DFT results

crystal	symmetry	system	theory	remark	result
Ni₂Ir₅Fe₂	C2/m	(100) slab, 10.5 Å thick film	PBEsol+DMFT	not the ground state	calculated band gap 0.00 eV
Sr3VSi2O8	P-3m1	neutral Sr vacancy (23-fold site), 42-atom cell	MS0	-	M_tot per cell 7 μ_B